First-principles data

Task: estimate the rev-vdW-DF2 result for BF₃* → BF₂* + F* on Mo(111) (remark: this method missed its lab check).
Answer: intrinsic activation energy of the surface step, from the adsorbed reactant 0.33 eV and apparent activation barrier, referenced to the gas-phase reactant -0.84 eV

Task: estimate the optB88-vdW//rev-vdW-DF2 result for the reaction Ru(CH2CHCHCH2)(PhEt)* → Ru(PhEt)* + CH2CHCHCH2* on Ru(0001) precovered with 7.5 H per nm² (1.59 nm² cell, PhEt: ethylbenzene) (remark: the same calculation in rev-vdW-DF2 missed its lab check on clean surfaces' barriers; the barrier may be far too high, as the path may not begin at the reactant's lowest pose; DFT didn't follow the whole path).
Answer: intrinsic activation energy of the surface step, from the adsorbed reactant 1.04 eV, apparent activation barrier, referenced to the gas-phase reactant -2.00 eV and transition-state energy relative to that on the clean surface, both referenced to the gas phase 0.66 eV